First-principles data

Calculations on NaAcRe2O6 (Pmma) with DFT (r2SCAN) yield a cell volume per atom of 12.5 Å3/atom.
Calculations on Cs3KHgSe3 (P31c) with r2SCAN+rVV10 yield a density of 4.69 g/cm3 and a cohesive energy of 2.63 eV atom⁻¹.